Simulation summary

Si(110), with one H on each top Si atom, then modified (added H: 1.6 per nm²), recoil ejection of H from the surface, kick along the outward normal to the H atom, which has 1 H-Si bond to the surface and is outermost, 1.25 nm² cell at 0 K / DFT-r2SCAN / d(H–Si) for the bond to the surface before the kick: 1.49 angstrom / pre-kick Bader charge of the kicked H: -0.62 e